## V4Al2CN (P-3m1, #164), neutral missing N atom, N-rich growth conditions
r2SCAN meta-GGA results
defect formation enthalpy ΔHf: 2.8 eV

## BeThN2 (Pnma, #62), neutral missing N atom, N-rich growth conditions
r2SCAN meta-GGA results
defect formation enthalpy ΔHf: 3.9 eV